Simulation summary

According to r2SCAN with HSE06 band edges, interstitial H in BaZnGaF7 (P21/c) has a transition level above valence band (+1/-1) of 5.55 eV and a transition level below conduction band (+1/-1) of 1.86 eV.
At the DD-RSH-CAM level, interstitial Ti in Ca2TiO4 (Pnma) (remark: further charges may be stable) shows a transition level above valence band (+4/+3) of 2.88 eV, a transition level below conduction band (+4/+3) of 4.77 eV, a transition level above valence band (+3/+2) of 4.78 eV, a transition level below conduction band (+3/+2) of 2.87 eV, a transition level above valence band (+2/+1) of 5.79 eV and a transition level below conduction band (+2/+1) of 1.86 eV.
According to HSE06, a tin-for-indium substitution in Cu3 Ga1 In2 Se6 (C2) (2b (0, 0.75, 0.5)) has a transition level above valence band (+1/0) of 0.95 eV and a transition level below conduction band (+1/0) of 0.00 eV.
According to r2SCAN with HSE06 band edges, a carbon-for-nitrogen substitution in Al3 N1 O3 (R-3m) has a transition level above valence band (+3/+1) of 0.42 eV, a transition level below conduction band (+3/+1) of 5.43 eV, a transition level above valence band (+1/0) of 1.93 eV, a transition level below conduction band (+1/0) of 3.93 eV, a transition level above valence band (0/-1) of 2.88 eV and a transition level below conduction band (0/-1) of 2.98 eV.
At the r2SCAN with HSE06 band edges level, N on O's site in BaCa2Si3O9 (P-1) (site 2i at 0.14 0.86 0.35) shows a transition level above valence band (0/-1) of 2.11 eV and a transition level below conduction band (0/-1) of 4.40 eV.
At the HSE06 level, O on F's site in Ca2NF (Fd-3m) (remark: further charges may be stable) shows a transition level above valence band (0/-1) of 0.62 eV and a transition level below conduction band (0/-1) of 2.38 eV.
According to HSE06, a niobium-for-hafnium substitution in Cu1 Hf2 La1 N4 (Cmcm) has a transition level above valence band (+1/0) of 0.79 eV, a transition level below conduction band (+1/0) of 0.22 eV, a transition level above valence band (0/-1) of 0.92 eV and a transition level below conduction band (0/-1) of 0.09 eV.
At the r2SCAN with HSE06 band edges level, a barium monovacancy in Ba2 La1 O6 Ta1 (C2/m) (remark: further charges may be stable) shows a transition level above valence band (+2/-1) of 0.73 eV, a transition level below conduction band (+2/-1) of 4.36 eV, a transition level above valence band (-1/-2) of 1.13 eV and a transition level below conduction band (-1/-2) of 3.97 eV.